compound & space group & theory & remark & CBM effective mass [m0] \\
\hline
GaAl$_{2}$As$_{3}$ & C222$_{1}$ & SCAN & doubtful & 0.34 \\